The 24 In atoms in amorphous InGaZnO4 (cooled at 270 K/ps) (defect-free, quenched sample 1) was studied in HSE06 on r²SCAN geometries (remark: such values missed their lab check, which had only other elements; a learned potential made the glass), where its mean size of the quadrupole coupling C_Q of ¹¹⁵In (over all) equals 208 MHz, its mean size of the quadrupole coupling C_Q of ¹¹⁵In (over the 11 bonded to 5 O) equals 216 MHz and its mean size of the quadrupole coupling C_Q of ¹¹⁵In (over the 12 bonded to 6 O) equals 200 MHz.

Within r²SCAN+rVV10, the band of the Si-Si stretch of Si bonded to three C and Si (mixed with the motion of the slab's own bonds; one mode per cell) at the reacting site after the step Si-H* + SiMe3(NMe2) → Si-SiMe3* + HNMe2 on Si(100)-(2×1):H with one H bonded to each Si of every dimer (supercell cross-section 1.2 nm²) (remark: the product may have lower forms; less sure, as it couples to atoms that were held) is found to have a share of the named motion in the band of 60 %.

2-atom Sn cluster on α-cristobalite SiO2(101) with 4.9 F per 100 Å² (most stable cluster geometry obtained, surface reaction not included) was studied in HSE06+D3(BJ)//r²SCAN+rVV10 (remark: the same calculation in r2SCAN+rVV10 missed its lab check; the flat form isn't level), where its binding energy per atom against isolated adatoms (positive if bound) equals 1.10 eV, its energy to detach one atom as an isolated adatom equals 2.21 eV and its binding energy per atom against free atoms (positive if bound) equals 1.46 eV.

Within rev-vdW-DF2, a 2-atom Rh cluster on chlorinated monoclinic HfO2(-111), with 2.3 terminal Cl and 6.9 bridging Cl per nm² (lowest energy found, reactions with the surface allowed) (remark: the same calculation in r2SCAN+rVV10 missed its lab check; may include a change of the surface itself; an atom lies within the surface; it reacts with the surface, and a lower structure may well be missing) is found to have a binding energy per atom against isolated adatoms (positive if bound) of 0.55 eV.

Within r²SCAN, Ge at the Σ9 (114)[1-10] symmetric tilt grain boundary in bcc Mo (one solute atom per 0.84 nm²) (remark: this method missed its lab check) is found to have a segregation energy from a substitutional site in bulk Mo (negative if bound) (most stable site) of -1.18 eV.

CH2 on Si-terminated MnP-type RhSi(011), axes b < a < c was studied in optB88-vdW//rev-vdW-DF2 (remark: the same calculation in rev-vdW-DF2 missed its lab check), where its formation energy (against CH4(g) and H2(g)) equals 0.91 eV.

The reaction Ru(tmm)(CO)3 → C7H5O3Ru* + H* (by C-H scission; Ru(tmm)(CO)3 = tricarbonyl(trimethylenemethane)ruthenium) at a full inhibitor layer of acetylacetone (enol) (bound by Hacac → C5H7O2* + ½ H2; 2.5 per nm²) on clean Ru(0001) surface (simulation cell cross-section 1.57 nm²) was studied in optB88-vdW//r²SCAN+rVV10 (remark: not checked against measurements), where its transition-state energy (relative to the separated reactants) equals 1.32 eV, its activation barrier (from the adsorbed state) equals 2.01 eV, its shift of the transition-state energy by the inhibitor (inhibited less uninhibited surface, each at its best site) equals 4.04 eV and its reaction energy (from the separated reactants to the adsorbed products) equals 0.53 eV.

Within harmonic transition-state theory on rev-vdW-DF2, decomposition of adsorbed CHCC to adsorbed CH and adsorbed C2 on Al-terminated θ-CuAl2(001) (remark: this method missed its lab check on barriers) is found to have a log10 of the backward rate constant in s⁻¹ (300 °C, per site at unit coverages) of 1.0.

Within RPBE//rev-vdW-DF2, RhF(ads) → Rh(ads) + F(ads) on B-covered Rh(111) (23.8 B atoms/nm²) (cell cross-section 1.01 nm^2) (remark: the surface itself rearranges; the layer rearranges into a lower form than its reference; an adsorbed state may be short-lived; the layer has a lower arrangement that the search missed; the saddle has no imaginary mode on a rigid slab; counts from the reactant's rearranged layer) is found to have a reverse activation barrier from the separately adsorbed products of 1.74 eV.